Crystal; Symmetry; System; Functional; Remark; Result
TiNbGaAl; No. 47; biaxially strained by -1% in the (100) plane; PET-OMat-S (machine-learned potential); -; lowest zone-center optical phonon frequency (negative if imaginary) 155.0 cm⁻¹
RaSrMgMoO6; No. 216; -; r²SCAN; -; "lowest zone-center optical phonon frequency (negative if imaginary) 51.91 cm⁻¹; ε∞ (isotropic average) 4.473; long-wavelength index of refraction (isotropic average) 2.115; birefringence (ne − no) 0.000"
HfZrPtTe4S2; No. 8; -; PET-OMAD-S (machine-learned potential); doubtful: it includes the strain energy of another functional's geometry; heat of formation -0.7 eV per atom
Ni10SnGe; No. 12; -; SevenNet-0 (machine-learned potential); -; atomic volume 12 A^3/atom